[HSE06] TiPd2Zn3(110) surface [No. 99], 6.7 Å film: D(E) averaged from about 0.2 eV below to about 0.2 eV above EF = 0.330 states/eV per atom, maximum spin magnetic moment on a single atom = 1.249 Bohr magnetons
[OFR2] HfMoPt4Si6 [No. 6], substitutional Ge on the Si site (GeSi) (next to 2 Hf, 2 Mo and 2 Pt), 1 in 12: D(E) averaged from about 0.4 eV below to about 0.4 eV above EF = 0.286 states/eV per atom
[r²SCAN] BaPdCl4 [Pbcn], Ga substituting for Pd, 1 in 4: cell length a = 6.949 Å, length of lattice vector b = 12.81 Å, length of lattice vector c = 7.421 Å, ⟨d⟩ from the doped site to its 4 NNs = 2.270 Å, relative change in volume per atom = 0.065 %
[MACE-MPA-0 (machine-learned potential)] Ir2ZnGa [No. 123]: lowest Γ-point phonon frequency excluding acoustic modes (imaginary reported as negative) = 96.18 cm^-1
[HSE06] Y2HfP3 [I4/mmm]: D(E) averaged from about 0.2 eV below to about 0.2 eV above EF = 0.206 states/eV per atom
[r2SCAN+D3(BJ)] ZrNbSn2Te8 [Pm]: D(E) averaged from about 0.4 eV below to about 0.4 eV above EF = 0.421 states/eV per atom
[TM] Co3Pd(100) surface [No. 139], 7.2 Å film: net spin moment = 1.50 μ_B/atom
[r²SCAN] L21 TiCo2Al, substitutional Sn on the Al site (SnAl), 1 in 8: cell length a = 5.834 Å, ⟨d⟩ from the doped site to its 8 NNs = 2.588 Å, relative change in volume per atom = 1.827 %
[PET-OMAD-S (machine-learned potential)] TaVWSi6 [No. 42]: bulk modulus B0 = 187 GPa
[r²SCAN] V2PdAg [No. 12]: elastic Debye temperature θD = 398.1 K
[PET-OMAD-S+D3(BJ) (machine-learned potential)] Hf3S2SeTe3 [No. 157], neutral Se on the Te site (SeTe), 27-atom cell, from the pure elements: E_f = -0.70 eV
[r²SCAN] Ca2Cr2O5 [No. 8], substitutional Mg on the Cr site (MgCr) (4-fold site), 1 in 8 (remark: not the ground state): substitution energy = -2.05 eV
[r²SCAN] Ag2CuZn3(010) surface [No. 65], 6.3 Å film: D(E) averaged from about 0.2 eV below to about 0.2 eV above EF = 0.407 states/eV per atom
[r2SCAN+SOC] Ca2PdIn [No. 123], neutral H at an interstitial site (H_i), 32-atom cell, from the pure elements: E_f = -0.43 eV
[r²SCAN] RuCoNiAl [No. 119] (remark: doubtful: it includes the strain energy of another functional's geometry): formation energy = -0.21 eV per atom
[r²SCAN] WV2IrO8 [No. 44], substitutional In on the vanadium site (In_V) (site 2 of 2), 1 in 6: substitution energy = 3.04 eV